When Hf at the Sr position (Hf_Sr) in Zn₄SrGe₃ (P4/mmm, tetragonal) (12.5% Hf doping) is calculated with DFT-r2SCAN, the density of electronic states g(E) within roughly 0.4 eV on either side of the Fermi level is 0.199 states/eV per atom.
We ran DFT-HSE06 on Sr at the Ba position (Sr_Ba) (12-fold site) in tI32-BaGe₃ (1/8 substitution) and found that its density of electronic states g(E) within roughly 0.4 eV on either side of the Fermi level is 0.341 states/eV per atom.
When a neutral Si vacancy in HfMoSi (Pnma) (24-atom cell) is calculated with DFT-PBEsol, the density of electronic states g(E) within roughly 0.4 eV on either side of the Fermi level is 0.515 states/eV per atom.
We ran DFT-HSE06 on Ti3Ir2Ge3 (P-62m) (remark: doubtful: the average over energy may be far from the value at the Fermi level itself, and can even change the other way) and found that its density of electronic states g(E) within roughly 0.4 eV on either side of the Fermi level is 0.480 states/eV per atom.
When As substituting for Si in Ba2Ga3Si (Fmmm) (1 in 4) is calculated with GAM, the density of electronic states g(E) within roughly 0.4 eV on either side of the Fermi level is 0.519 states/eV per atom.
When Ga₅N₃Se₃ (Pmm2, orthorhombic) is calculated with optB88-vdW, the density of electronic states g(E) within roughly 0.4 eV on either side of the Fermi level is 0.070 states/eV per atom.
We ran DFT-r2SCAN on GaCu₂CaGe (Imm2, orthorhombic) and found that its density of electronic states g(E) within roughly 0.4 eV on either side of the Fermi level is 0.353 states/eV per atom.
When a neutral H interstitial defect (Hᵢ) in InSc₃S (Pm3̄m, cubic) (calculated in a cell of 40 atoms) is calculated with EV93, the density of electronic states g(E) within roughly 0.4 eV on either side of the Fermi level is 0.608 states/eV per atom.
We ran DFT (LDA) on TiHf₆N₇ (I4/mmm, tetragonal) and found that its density of electronic states g(E) within roughly 0.4 eV on either side of the Fermi level is 0.336 states/eV per atom.
We ran DFT-HSE06 on Al₂LaBaO₆ (Fm3̄m, cubic) and found that its density of electronic states g(E) within roughly 0.4 eV on either side of the Fermi level is 0.560 states/eV per atom.
When PtLa₄SeS₂ (P2/m, monoclinic) is calculated with r2SCAN+SOC, the density of electronic states g(E) within roughly 0.4 eV on either side of the Fermi level is 0.638 states/eV per atom.
We ran GAM on a neutral Ru vacancy in Ru2O5 (C2/m) (28-atom cell) and found that its density of electronic states g(E) within roughly 0.4 eV on either side of the Fermi level is 0.571 states/eV per atom.